Formula & System & Method & Remark & Local density of states at the Fermi energy in cation plane 7 [per eV per cation] & Local density of states at the Fermi energy in cation plane 8 [per eV per cation] & Local density of states at the Fermi energy in cation plane 9 [per eV per cation] & Local density of states at the Fermi energy in cation plane 10 [per eV per cation] & Local density of states at the Fermi energy in cation plane 11 [per eV per cation] & Local density of states at the Fermi energy in cation plane 12 [per eV per cation] \\
\hline
(001)-oriented SrNbO3/P4mm-KNbO3/SrNbO3 heterostructure with SrO-terminated electrodes under short-circuit boundary conditions & 17 cation planes thick, ending in NbO2, cubic perovskite SrNbO3 strained to fit the film, started as one domain, polarity named as it started, planes counted from the interface that the polarization points away from & r2SCAN+rVV10 & not checked against measurements; the film split into two opposed domains, so its polarization and field are only means & 0.48 & 0.0080 & 0.76 & 0.011 & 0.97 & 0.012 \\